Calculated properties

Crystal	Symmetry	Method	Remark	Result
AgAlFeGaRh4	I-4m2	PBEsol	-	density 10.18 g/cm³; mean distance to the nearest neighbour 2.580 Å; lattice constant a 5.954 Å; lattice constant c 12.37 Å; mean distance from Al to its 8 nearest neighbours 2.615 Å; mean distance from Ga to its 8 nearest neighbours 2.611 Å
KLaO6Zr2	I-42m	r2SCAN	-	density 5.455 g/cm³; mean distance to the nearest neighbour 2.203 Å; lattice constant a 5.746 Å; lattice constant c 8.416 Å; mean distance from Zr to its 6 nearest neighbours 2.101 Å
Co3InN	Pm-3m	r2SCAN	-	density 9.064 g/cm³; mean distance to the nearest neighbour 2.071 Å; mean distance from In to its 12 nearest neighbours 2.705 Å
CoFe2Ga8Ru5	I4/mmm	r2SCAN	doubtful	density 9.741 g/cm³; mean distance to the nearest neighbour 2.554 Å; lattice constant a 4.278 Å; lattice constant c 22.98 Å; mean distance from Co to its 8 nearest neighbours 2.577 Å; mean distance from Ru to its 8 nearest neighbours 2.582 Å